We ran r2SCAN+rVV10 on restructured clean β-Ga2O3(010) after O-to-Cl exchange of 7.3 O nm⁻² at 2 Cl per O removed (1.37 nm² cell) (remark: a rebuilt layer, which a real surface needn't reach) and found that its average Bader charge on added Cl atoms coordinated to 2 Ga is -0.58 e and its ⟨d(Cl–Ga)⟩ for added Cl bonded to 2 Ga is 2.347 Å.